Computed values

crystal & case & theory & remark & (0/-1) charge transition level above the VBM of In0.5Ga0.5As [eV] \\
\hline
interstitial H near the interface of Al2O3 on cation-terminated In0.5Ga0.5As(001) & 0.4 Å into the amorphous Al2O3 from interface 1, the upper cation-terminated (001) face of In0.5Ga0.5As against Al2O3, bonded to 1 O at charge +1, bonded to 1 In at charge -1 & TASK & one site in one model; a metastable level in HSE06; includes a wider rearrangement of the stack; the H stays a proton, with its electrons on the stack's own atoms; not converged with the cell's size; a charge may be bound only by the small cell; the same calculation in HSE06 missed its lab check & 0.18 \\